DFT results

HSE06 predicts that a (10-10) film of Nb2Co3Sn (about 9 Å thick (on the ordered crystal's own axes)) has an electron work function of 4.25 eV.
r2SCAN predicts that the Ir4Ru(100) surface (space group I4/m) (film 6.0 angstroms in thickness) has an electron work function of 5.09 eV.